{"formula": "(312) twin boundary in rutile SnO2", "xc": "HSE06", "remark": "not checked against measurements; a lower structure may exist; may depend on the cell's size", "EGB [J m-2]": 2.010}
{"formula": "4H-SiC(0001), with one OH on each top Si atom", "case": "ordered monolayer of the silanetriol C12H28O3Si (O-H* + R-Si(OH)3 → O-Si(OH)2R* + H2O, R = dodecyl)", "xc": "optB88-vdW on rev-vdW-DF2 geometries", "remark": "this kind of calculation missed its lab check; on the hexagonally stacked one of this polytype's two terraces; the silanes aren't cross-linked", "energetically most favorable coverage on a per-molecule basis (out of 3.49, 4.07 and 4.88) [molecules/nm²]": 4.07}